Compound  Space group  System  Functional  Remark  Result
Al2O3 in the amorphous state  -  one Ar atom, at one cell's limiting aperture, a ring window of 5 Al and 5 O atoms, centered 1.87 Å from the closest atom of the undeformed glass, nearest contact Ar–O 2.41 Å  PBE0-D3(BJ) on r2SCAN+rVV10 geometries  not checked against measurements; a learned potential made the glass; bonds of the glass change  barrier to permeation (highest point of the easiest path through the glass, relative to the free gas) 5.01 eV; barrier to diffusion (highest point of the easiest path through the glass, relative to the lowest site) 4.24 eV
Si2N2O  Cmc2_1  complex of a Si monovacancy and O on the N site, charge -1, atom: O with 2 Si at 1.62 to 1.63 Å, part of the defect  PBEsol ΔSCF on r2SCAN geometries  such values missed their lab check  core-level O 1s binding-energy shift (relative to the perfect crystal) -0.28 eV